Computed values

| compound | system | theory | remark | newly formed Zr–Cl bond distance in the product state [angstrom] |
|---|---|---|---|---|
| ZrO2(001) (monoclinic, clean surface) | etch step *Zr + *OH + HCl(g) → *Zr-Cl + H2O(g) (HCl turning OH into H2O; once the site has reacted with 1 HCl), A_cell = 1.07 nm² | r2SCAN+rVV10 | the reference surface relaxed to a lower form; the surface is metastable, as it has a lower form | 3.06 |